| Compound | Case | Functional | Average Fe–N(amino) bond distance [Å] | Mean bond length from Fe to the ligand's alcohol OH [Å] | Mean Fe–O(aqua) distance [Å] | Number of hydrogen bonds donated to outer-sphere water molecules | Number of hydrogen bonds donated to the solute by outer-shell water molecules |
|---|---|---|---|---|---|---|---|
| aqueous-phase [Fe(C₂H₇NO)(H₂O)₄]2+ | octahedral, quintet, ligand bound by 1 alcohol OH and 1 amine N, protonated at coordinated alcohol O; ligand, in any protonation state: ethanolamine | B3LYP-D4/C-PCM with 12 explicit outer waters | 2.176 | 2.309 | 2.157 | 9 | 2 |